Simulation summary

InP(111)A (F-43m) with a MgTiO3(0001) (R-3) overlayer, fit 3 / r²SCAN+rVV10 / ideal work of separation 1.22 J m-2 / shortest nearest-neighbor distance across the interface 2.34 Å / interfacial dipole energy -2.63 eV
CaMnO3(001) (Pnma) with a HfSe3(001) (P21/m) overlayer / r²SCAN+rVV10 / ideal work of separation 0.429 J m-2 / shortest nearest-neighbor distance across the interface 3.27 Å / interfacial dipole energy -0.292 eV